formula  system  method  remark  Bader charge of the reacting Zn atom at the transition state [e]  Bader charge of the reacting O atom at the transition state [e]  Bader charge of the reacting Hf atom at the transition state [e]  Bader charge of the reacting Cl atom at the transition state [e]
hydroxylated (0001) surface of wurtzite ZnO with 5.6 bridging OH groups per nm²  reaction HfCl4 → HfCl3* + Cl* at a full inhibitor layer of (dimethylamino)trimethylsilane (bound by SiMe3(NMe2) + H* → SiC3H9* + C2H7N; 2.8 per nm²), cell footprint 1.44 nm²  r²SCAN+rVV10  the polar slab has an unscreened field  1.30  -1.26  2.43  -0.67